Within r2SCAN, orthorhombic yttrium oxycyanamide (No. 69) is found to have a formation energy of -2.32 eV/atom.
trigonal Ga2SrO3Cl2 (No. 147) was studied in r2SCANh, where its formation energy equals -2.27 eV/atom.
Within r2SCAN+rVV10, monoclinic chromium vanadium telluride (CrVTe4) (No. 14) is found to have a formation energy of -0.45 eV/atom.
Within r2SCAN, tetragonal lanthanum cobalt iridium boride (LaCo2Ir2B4) (No. 81) is found to have a formation energy of -0.51 eV/atom.
Within r2SCANh, tetragonal AlGaMg6Li6P8 (No. 111) is found to have a formation energy of -0.85 eV/atom.
MnTaNb2S6 (P-3m1) was studied in r2SCAN+rVV10, where its formation energy equals -1.15 eV/atom.
Within r2SCAN, tetragonal silicon monoxide (No. 140) is found to have a formation energy of -1.92 eV/atom. In experiments on SiO (amorphous), the formation enthalpy is -445.6 kJ/mol (298 K, recalculated from heats of solution; sublimed and condensed at 900 C, HF solution calorimetry).
Within r2SCAN, monoclinic strontium samarium magnesium nitride (Sr2SmMgN3) (No. 4) is found to have a formation energy of -0.99 eV/atom.
Within r2SCAN, hexagonal gallium carbide (Ga7C) (No. 194) is found to have a formation energy of 0.28 eV/atom.
Within r2SCAN, rhombohedral tantalum iridium indium boride (TaIr12In3B2) (No. 160) is found to have a formation energy of -0.31 eV/atom.
Within r2SCAN, orthorhombic Si2BAs (No. 33) is found to have a formation energy of -0.09 eV/atom.
tetragonal manganese gallium silicide (MnGaSi) (No. 129) was studied in r2SCAN, where its formation energy equals -0.17 eV/atom.
monoclinic Mn2CaGeN4 (No. 14) was studied in r2SCAN+U, where its formation energy equals -0.51 eV/atom.
Within r2SCAN, tetragonal MgCu2SiSe4 (No. 82) is found to have a formation energy of -0.63 eV/atom.
tetragonal tungsten germanide (W2Ge) (No. 129) was studied in r2SCAN, where its formation energy equals 0.07 eV/atom.
monoclinic magnesium chromium zirconium telluride (MgCr2ZrTe5) (No. 12) was studied in r2SCAN+rVV10, where its formation energy equals -0.72 eV/atom.